Simulation summary

Calculations on Ba4Sb2O (001) with a Zr2InN (0001) overlayer with r2SCAN+rVV10 yield a shortest distance across of 2.86 Å and an interface dipole of 2.26 eV.